Simulation summary

Within r2SCAN meta-GGA, a neutral vanadium-on-Zn antisite defect in ZnV2N (R-3m, no. 166) (28-atom simulation cell, with respect to the elemental phases) is found to have an E_f of -0.22 eV.

A neutral Ru-on-Zn antisite defect in Sn4ZnRu (I4/mcm, no. 140) (24-atom simulation cell, with respect to the elemental phases) was studied in r2SCAN meta-GGA, where its E_f equals 0.36 eV.

Within PBEsol+D3(BJ), the neutral H interstitial in Zn3Cd3S2Se4 (Pm, no. 6) (24-atom simulation cell, with respect to the elemental phases) (remark: doubtful: it includes the strain energy of another functional's geometry) is found to have an E_f of 1.79 eV.

A neutral Ta-on-Co antisite defect (next to 8 Co, 2 Nb, 1 Ta and 1 W) in Co9WNbTa (Amm2, no. 38) (24-atom simulation cell, with respect to the elemental phases) was studied in r2SCAN meta-GGA, where its E_f equals 1.33 eV.

A neutral P-on-In antisite defect (site 4 of 4) in In8P5As2Sb (Amm2, no. 38) (32-atom simulation cell, with respect to the elemental phases) was studied in SOGGA11 (remark: doubtful: it includes the strain energy of another functional's geometry), where its E_f equals 1.95 eV.

A neutral missing Nb atom in Mn3NbTi2 (P4/mmm, no. 123) (24-atom simulation cell, with respect to the elemental phases) was studied in MACE-MPA-0 (machine-learned potential), where its E_f equals 3.37 eV.

Within r2SCAN meta-GGA, a neutral Ni vacancy in Zr2Ni2Sn (P42/mnm) (40-atom cell, from the pure elements) is found to have an E_f of 1.33 eV.

A neutral Te vacancy in Zr2N2Te (P-3m1) (30-atom cell, from the pure elements) was studied in SCAN (remark: doubtful: it includes the strain energy of another functional's geometry), where its E_f equals 2.17 eV.